Relaxed structures from a DFT study of amorphous Ta45Si30C25; melt-quenched

They can include metastable forms, forms that only their symmetry keeps from distorting, and reference structures, such as a clean host or a free molecule. Many lattices were held, and may come from another functional. Learned potentials proposed many of the starting structures, and made any amorphous part.

A cell of the glass (35 C, 42 Si and 63 Ta atoms), relaxed in PBEsol with its volume free:
140
Lattice="12.4794 0 0 0 12.4794 0 0 0 12.4794" pbc="T T T"
Ta 11.847 1.731 0.166
C 12.134 3.82 0.272
Si 9.142 10.263 0.267
Ta 5.19 10.969 0.254
C 4.118 2.001 0.369
Si 7.166 1.985 0.497
Si 11.86 7.907 0.525
Ta 0.574 5.637 0.734
Si 10.859 11.8 0.798
C 8.022 6.888 0.988
C 5.099 6.111 1.143
Ta 5.11 3.74 1.23
Ta 4.417 8.3 1.208
C 2.611 4.712 1.415
Ta 7.817 12.009 1.461
Si 9.497 1.439 1.642
Ta 7.422 8.882 1.577
Si 1.643 1.595 1.664
Si 0.885 9.31 1.87
Ta 4.018 0.654 1.968
Ta 10.731 3.703 1.963
Ta 9.934 6.487 2.054
C 5.761 11.87 2.116
Ta 10.734 9.621 2.247
Ta 0.447 11.852 2.238
Ta 6.692 6.209 2.54
C 11.92 5.373 2.66
Si 4.528 10.498 2.708
Ta 3.549 6.081 2.767
Si 12.113 1.751 2.916
Si 7.194 3.706 2.86
Ta 1.236 4.023 2.911
Ta 0.422 7.153 3.32
Si 2.774 8.464 3.27
Si 5.165 2.126 3.543
Si 8.057 10.334 3.648
C 11.555 11.029 3.707
Si 2.632 11.524 3.704
Si 9.121 0.086 3.816
Si 10.457 7.844 4.076
Ta 5.31 8.48 4.13
Ta 6.442 12.362 4.052
C 5.179 6.429 4.188
Si 7.931 7.995 4.185
Ta 2.052 1.505 4.343
Si 10.132 2.491 4.275
C 2.913 3.404 4.261
Si 8.608 5.443 4.307
C 2.726 4.822 4.429
Ta 0.772 9.827 4.382
Si 7.732 2.055 4.515
Ta 4.902 4.388 4.534
Ta 11.168 5.208 4.699
Ta 11.565 0.248 5.008
Si 0.1 3.066 5.163
Ta 10.222 10.121 5.159
Si 1.283 5.761 5.36
C 1.528 7.704 5.429
Si 4.848 10.807 5.453
Si 2.955 8.998 5.708
Ta 6.532 6.455 5.892
Si 7.017 3.855 6.019
Ta 11.99 7.875 6.11
Ta 5.046 1.899 6.182
Ta 7.414 9.888 6.337
Ta 2.45 11.721 6.287
C 2.915 1.436 6.36
Ta 9.231 7.362 6.351
Si 8.968 12.022 6.446
Ta 2.596 3.674 6.476
C 10.97 6.118 6.739
Si 5.162 8.439 6.688
Si 10.739 2.359 6.773
Si 0.127 10.441 6.789
C 10.921 11.338 6.795
Si 6.408 12.278 6.79
Ta 0.713 1.484 7.07
Si 4.902 4.635 7.106
Ta 9.461 4.642 7.236
Ta 8.197 1.945 7.311
Ta 12.449 4.526 7.414
C 7.976 6.15 7.562
C 3.332 5.441 7.72
Ta 1.934 7.011 7.707
C 12.357 8.811 7.939
Ta 3.438 9.704 8.147
Ta 10.045 9.692 8.211
C 1.454 2.996 8.254
Ta 10.663 0.275 8.351
C 3.293 11.775 8.352
Ta 3.273 1.376 8.531
Si 5.934 1.434 8.63
C 7.893 9.684 8.616
Ta 6.88 4.724 8.655
Ta 4.73 6.83 8.695
Ta 11.346 6.843 8.727
Si 5.977 9.583 8.708
Si 1.333 11.921 8.739
C 8.559 3.429 8.754
C 10.904 4.536 8.87
Ta 7.848 11.804 8.906
C 0.754 5.871 9.053
Ta 8.08 7.605 9.135
Si 0.96 9.621 9.182
C 2.988 7.965 9.322
Ta 2.454 4.388 9.506
C 10 11.253 9.71
Ta 4.887 11.701 9.82
Ta 0.782 1.689 10.002
C 6.151 8.016 9.974
C 10.142 8.308 9.97
Ta 7.866 2.186 10.225
Si 10.671 2.221 10.224
Ta 9.33 4.887 10.222
C 9.834 6.933 10.214
Si 4.934 4.939 10.393
C 2.782 2.258 10.49
Ta 12.256 4.374 10.547
Ta 1.553 7.247 10.719
Ta 4.318 8.837 10.828
Ta 4.88 2.417 10.913
C 0.507 9.06 10.862
Ta 7.285 9.73 10.994
Ta 11.097 9.988 11.107
C 3.553 10.87 11.247
Ta 9.533 0.088 11.269
C 1.666 5.139 11.368
Si 6.911 12.442 11.404
Si 6.878 4.19 11.581
Si 0.43 12.024 11.728
Ta 2.941 0.388 11.785
Ta 6.436 6.813 11.942
Ta 9.368 7.83 12.074
Si 9.353 3.03 12.218
Ta 1.945 9.908 12.183
Ta 2.107 3.269 12.327
Ta 3.474 5.904 12.282
C 2.884 7.965 12.255
Si 10.559 5.257 12.375
C 5.96 8.972 12.459

A cell of the glass (35 C, 42 Si and 63 Ta atoms), relaxed in PBEsol with its volume free:
140
Lattice="12.4429 0 0 0 12.4429 0 0 0 12.4429" pbc="T T T"
Si 11.974 2.127 0.146
Ta 9.356 7.041 0.118
Si 2.201 8.205 0.075
Si 1.667 12.313 0.139
Si 8.252 10.841 0.242
Si 9.44 1.699 0.813
C 4.065 2.11 0.828
Si 0.851 4.434 0.778
Ta 6.732 6.109 0.84
Ta 4.932 8.506 0.784
C 5.546 2.085 0.877
C 8.607 5.062 0.907
Si 10.314 9.246 1.107
Ta 10.517 4.107 1.163
C 5.404 4.659 1.433
Ta 2.945 10.465 1.422
Ta 7.297 3.325 1.56
Ta 6.007 11.12 1.705
C 2.965 8.167 1.972
Ta 7.71 8.794 1.979
C 8.218 11.264 2.044
C 4.28 12.187 1.993
Ta 2.602 0.911 2.246
Si 12.428 1.26 2.231
Si 12.352 8.629 2.169
Si 11.273 6.357 2.331
Ta 1.519 6.483 2.321
C 6.08 7.553 2.324
Si 0.64 11.251 2.349
Ta 10.415 11.685 2.438
Si 7.964 0.693 2.459
Ta 4.308 3.257 2.596
Si 8.913 5.863 2.64
Ta 4.443 6.24 2.67
C 2.833 4.779 2.784
Si 9.501 3.23 3.308
Ta 1.32 3.434 3.33
Ta 9.907 8.315 3.587
Si 2.302 9.113 3.583
Si 6.192 4.368 3.848
Ta 3.996 11.347 3.923
C 5.967 10.819 4.007
Si 10.939 1.439 4.063
Ta 8.191 10.831 4.12
Ta 7.014 6.825 4.177
C 10.316 10.363 4.2
C 7.886 8.77 4.338
Si 5.514 1.589 4.431
Si 0.156 5.68 4.419
Ta 12.314 9.869 4.493
Si 2.848 5.426 4.569
Si 1.287 12.201 4.564
Ta 8.058 1.672 4.851
C 8.942 3.677 5.033
Si 6.108 9.21 5.15
Ta 3.08 1.476 5.284
Ta 9.756 5.582 5.312
Si 4.545 7.044 5.336
Si 11.462 7.63 5.506
Si 3.572 9.295 5.649
Ta 1.699 7.488 5.732
Ta 10.355 11.915 5.652
Si 4.575 3.741 5.794
C 8.269 12.1 5.805
Ta 6.171 11.787 6.016
Si 11.992 4.144 6.095
Ta 7.157 4.265 6.22
C 7.908 6.326 6.164
Ta 0.012 1.602 6.278
Ta 8.645 8.309 6.417
Ta 2.033 4.065 6.462
Si 3.525 11.552 6.487
Si 0.403 11.054 6.655
Ta 9.815 3.054 6.893
C 7.81 2.41 7.039
Ta 5.838 1.764 7.141
C 1.923 2.01 7.075
C 10.57 1.101 7.254
C 10.773 5.095 7.33
Ta 6.097 6.715 7.382
Ta 11.797 8.84 7.716
Ta 5.388 9.341 7.727
Ta 8.534 0.591 7.759
C 1.307 7.678 7.849
Si 3.585 1.861 7.908
Si 3.142 6.684 8.015
Ta 2.477 9.575 7.969
Si 9.413 10.261 7.992
Ta 8.79 5.86 8.123
Ta 1.768 0.092 8.173
Ta 0.37 5.758 8.203
C 9.884 7.878 8.208
C 6.65 4.909 8.304
C 2.388 4.953 8.441
Si 7.013 11.038 8.47
Ta 11.183 11.963 8.51
Ta 4.502 4.2 8.66
Si 11.73 2.171 8.75
Ta 4.519 11.927 8.834
Ta 1.704 2.965 9.124
Ta 7.602 3.126 9.13
Si 10.352 4.117 9.13
C 6.058 7.843 9.193
C 4.127 9.849 9.409
Ta 8.072 8.458 9.476
Si 0.565 10.499 9.552
C 8.131 1.162 9.843
Si 5.425 1.747 9.789
Ta 10.757 6.946 9.972
Ta 1.158 8.01 9.973
Ta 6.567 5.898 10.224
Ta 4.186 7.803 10.189
C 8.626 6.487 10.335
Ta 8.66 11.59 10.342
Si 2.837 0.68 10.402
C 0.328 6.052 10.381
C 3.381 3.374 10.459
Ta 0.234 0.545 10.648
Ta 2.37 5.314 10.587
C 10.655 12.153 10.566
Ta 9.977 1.815 10.689
Ta 5.856 10.322 10.797
Ta 12.121 4.07 10.901
C 11.782 8.678 10.854
Ta 2.827 10.471 10.941
Si 10.054 9.314 11.176
C 6.976 3.909 11.282
Ta 8.975 4.58 11.255
C 5.618 7.107 11.737
Ta 7.205 1.676 11.758
Ta 4.955 3.677 11.898
Si 7.232 8.448 11.898
C 6.788 11.935 11.952
Ta 2.275 2.489 12.1
Ta 4.656 0.254 12.221
Ta 0.165 10.048 12.317
Si 4.058 6.127 12.422
Ta 12.346 6.831 12.399
C 4.512 10.493 12.432
Si 10.884 12.179 12.401

A cell of the glass (35 C, 42 Si and 63 Ta atoms), relaxed in PBEsol with its volume free:
140
Lattice="12.4022 0 0 0 12.4022 0 0 0 12.4022" pbc="T T T"
Si 7.159 2.05 0.051
Si 11.64 4.974 0.226
C 0.46 8.035 0.234
Ta 1.789 11.769 0.346
Si 0.67 2.034 0.371
Ta 9.039 4.499 0.637
Ta 4.579 10.738 0.676
C 12.165 11.091 0.735
Si 4.236 0.848 0.825
Ta 10.62 7.426 0.793
Si 3.537 6.218 0.861
C 11.363 1.575 1.041
Ta 7.412 6.911 1.043
C 8.806 8.658 1.021
Ta 10.1 10.353 1.148
Si 5.171 8.341 1.293
Si 6.525 0.033 1.496
Ta 5.558 4.444 1.623
C 2.258 4.853 1.59
Ta 0.914 6.472 1.602
C 7.147 3.078 1.754
Ta 7.258 10.001 1.794
C 1.435 1.05 1.907
Si 10.53 2.898 1.948
Ta 0.222 9.391 1.914
Ta 2.817 2.812 1.954
C 9.262 6.131 2.085
Si 2.64 9.983 2.315
Si 9.219 12.342 2.391
Ta 11.973 12.316 2.497
C 6.227 6.003 2.753
C 11.874 7.637 2.79
Si 8.941 7.85 2.925
Si 8.104 2.031 2.958
Si 3.853 7.596 3.154
Ta 3.025 0.09 3.263
Ta 5.465 1.925 3.252
C 11.701 3.171 3.325
C 4.224 3.704 3.256
Ta 11.088 5.686 3.261
Ta 8.036 4.94 3.394
Si 0.831 2.055 3.511
Ta 2.746 5.334 3.569
Ta 4.78 10.169 3.736
C 5.098 12.27 3.71
Ta 6.524 7.789 3.85
C 6.841 9.957 3.949
C 0.778 5.927 3.966
Ta 7.201 12.071 4.045
C 8.87 3.209 4.225
Ta 1.322 8.043 4.246
Si 0.455 10.568 4.273
Ta 10.258 1.618 4.414
Ta 10.887 8.662 4.368
Ta 5.344 5.022 4.516
Si 8.623 9.752 4.49
C 11.504 3.822 4.556
Ta 3.104 2.649 5.021
C 10.441 6.576 5.05
Si 0.765 4.447 5.209
Si 10.779 11.5 5.213
C 5.242 2.404 5.303
C 2.781 0.397 5.423
Ta 7.358 2.359 5.538
Ta 0.603 0.538 5.588
Ta 9.826 4.547 5.701
Ta 3.907 7.896 5.663
Ta 8.602 7.345 5.769
Ta 2.481 10.626 5.772
Ta 4.902 0.104 5.892
C 4.483 10.108 5.852
Si 7.295 4.988 6.176
Si 3.452 5.251 6.24
Ta 6.544 9.886 6.167
Si 8.675 0.276 6.274
Si 6.136 7.191 6.391
Ta 11.78 6.766 6.683
Si 10.902 2.122 6.801
Si 1.553 8.237 6.857
C 0.377 4.934 6.966
Ta 9.258 10.158 6.995
Ta 12.221 10.278 7.074
C 3.066 2.845 7.236
Ta 5.175 3.376 7.156
Si 2.67 0.885 7.297
Ta 1.014 2.937 7.472
C 5.944 11.648 7.594
C 2.012 10.009 7.729
Si 8.495 3.332 7.809
Si 9.395 6.224 7.973
Ta 4.245 10.035 8.016
Si 12.032 0.455 8.068
Ta 1.933 6.051 8.131
C 8.793 12.088 8.111
Ta 7.033 1.219 8.226
Ta 10.997 4.248 8.335
Si 4.279 7.518 8.275
Ta 7.461 7.972 8.481
Si 6.654 5.363 8.646
Si 4.278 5.224 8.845
C 5.206 2.143 8.923
C 11.335 6.337 8.862
Ta 10.827 8.389 8.947
Ta 4.438 0.142 8.971
C 8.946 9.462 9.054
Ta 7.142 10.785 9.099
C 12.246 9.928 9.241
Ta 9.84 1.528 9.332
Ta 1.448 11.465 9.347
Ta 10.37 11.191 9.421
Ta 3.27 3.003 9.452
Ta 1.937 8.693 9.468
C 8.336 0.06 9.575
Si 0.916 4.299 9.697
Ta 0.345 1.84 10.139
Ta 8.001 3.969 10.399
Si 5.803 2.756 10.557
Ta 9.91 6.055 10.552
Si 3.748 10.535 10.632
Si 2.976 6.608 10.728
Ta 5.167 8.263 10.656
Si 2.722 0.927 10.84
Si 10.765 3.577 10.81
Si 7.337 6.64 10.787
Ta 0.291 6.73 10.858
C 10.749 7.939 11.059
C 1.838 10.244 11.077
Si 5.722 -0.001 11.205
Ta 8.823 8.938 11.202
Ta 5.151 5.223 11.295
Ta 12.112 9.676 11.401
C 10.085 10.727 11.478
Si 6.552 10.179 11.617
Ta 8.397 12.109 11.829
Ta 11.285 0.166 11.923
Si 9.487 2.034 12.058
Si 3.99 3.021 12.097
Ta 1.74 4.302 12.051
C 7.102 5.1 12.183
Ta 2.503 8.669 12.385

A cell of the glass (35 C, 42 Si and 63 Ta atoms), relaxed in PBEsol with its volume free:
140
Lattice="12.399 0 0 0 12.399 0 0 0 12.399" pbc="T T T"
Ta 2.528 8.702 0.007
Si 11.694 4.969 0.237
C 0.479 8.074 0.264
Si 0.675 2.042 0.402
Ta 1.759 11.782 0.359
Ta 9.085 4.563 0.581
Ta 4.602 10.712 0.646
C 12.137 11.12 0.737
Si 4.221 0.824 0.83
Ta 10.645 7.427 0.799
Si 3.568 6.216 0.888
C 8.822 8.643 1.021
C 11.402 1.567 1.109
Ta 7.423 6.899 1.062
Si 5.199 8.324 1.239
Ta 10.087 10.361 1.158
Si 6.496 12.38 1.548
C 6.947 2.872 1.647
Ta 5.592 4.44 1.636
C 2.275 4.872 1.625
Ta 0.961 6.513 1.635
Ta 7.256 9.958 1.793
C 1.461 1.045 1.922
Si 10.485 2.895 1.887
Ta 0.233 9.424 1.925
Ta 2.835 2.826 1.979
C 9.292 6.148 2.083
Si 2.652 10.033 2.306
Si 9.208 12.358 2.41
Ta 11.955 12.318 2.521
C 6.259 5.99 2.799
C 11.888 7.655 2.79
Si 8.09 2.099 2.9
Si 8.955 7.863 2.933
Si 3.792 7.666 3.057
Ta 11.138 5.664 3.225
Ta 3.019 0.106 3.29
Ta 5.447 1.931 3.271
C 11.671 3.192 3.261
C 4.226 3.728 3.281
Si 0.802 2.067 3.489
Ta 8.096 5.09 3.497
Ta 2.772 5.376 3.607
Ta 4.788 10.189 3.728
C 5.089 12.28 3.739
Ta 6.522 7.798 3.863
C 6.843 9.969 3.95
C 0.794 5.932 3.991
Ta 7.202 12.083 4.048
C 8.862 3.268 4.185
Ta 1.292 8.052 4.299
Si 0.487 10.587 4.289
Ta 10.257 1.662 4.403
Ta 10.901 8.702 4.356
C 11.522 3.8 4.516
Si 8.621 9.754 4.482
Ta 5.357 5.005 4.56
Ta 3.086 2.677 5.05
C 10.404 6.567 4.968
Si 0.8 4.382 5.159
Si 10.797 11.518 5.21
C 5.24 2.473 5.321
C 2.786 0.425 5.44
Ta 7.361 2.395 5.517
Ta 0.61 0.572 5.594
Ta 3.969 7.921 5.569
Ta 9.891 4.523 5.705
Ta 8.626 7.35 5.768
C 4.495 10.133 5.842
Ta 2.495 10.648 5.808
Ta 4.907 0.107 5.909
Si 8.677 0.29 6.249
Si 7.332 5.012 6.206
Ta 6.555 9.879 6.165
Si 3.376 5.367 6.332
Si 6.149 7.214 6.453
Ta 11.8 6.792 6.574
Si 10.873 2.105 6.807
C 0.268 4.86 6.856
Si 1.651 8.145 6.862
Ta 9.283 10.156 6.979
Ta 12.246 10.214 7.048
Ta 5.151 3.434 7.176
Si 2.675 0.895 7.315
C 3.056 2.857 7.268
Ta 1.002 2.926 7.483
C 5.943 11.618 7.599
C 2.019 9.955 7.723
Si 8.477 3.343 7.791
Si 9.468 6.205 7.941
Si 12.028 0.426 8.046
Ta 4.255 9.971 8.007
C 8.793 12.068 8.08
Ta 7.021 1.205 8.197
Si 3.934 7.464 8.179
Ta 11.037 4.248 8.347
Ta 1.514 5.962 8.317
Ta 7.618 7.961 8.464
Si 6.565 5.462 8.663
Si 4.148 5.275 8.849
C 5.203 2.129 8.911
C 11.626 6.326 8.878
Ta 10.892 8.355 8.939
Ta 4.444 0.114 8.972
C 9.029 9.472 9.048
Ta 7.16 10.751 9.084
C 12.251 9.937 9.238
Ta 9.82 1.528 9.284
Ta 1.478 11.455 9.31
Ta 10.384 11.195 9.422
C 8.333 0.044 9.537
Ta 3.274 2.991 9.484
Ta 1.907 8.704 9.498
Si 0.849 4.096 9.808
Ta 0.344 1.694 10.185
Ta 8.015 4.027 10.344
Si 5.807 2.84 10.497
Ta 9.996 6.032 10.536
Ta 5.111 8.202 10.547
Si 3.742 10.5 10.604
Si 10.806 3.509 10.818
Si 2.949 6.61 10.791
Si 7.381 6.652 10.799
Si 2.763 0.896 10.856
Ta 0.322 6.741 10.928
C 10.778 7.937 11.057
C 1.832 10.269 11.08
Ta 8.86 8.922 11.196
Si 5.703 12.315 11.18
Ta 5.16 5.251 11.288
Ta 12.107 9.698 11.411
C 10.082 10.732 11.478
Si 6.547 10.073 11.581
Ta 8.356 12.055 11.806
Si 9.234 2.086 11.884
Ta 11.2 0.221 11.976
Si 4.025 3.018 12.115
Ta 1.794 4.321 12.083
C 7.112 5.09 12.191
Si 6.943 1.859 12.377
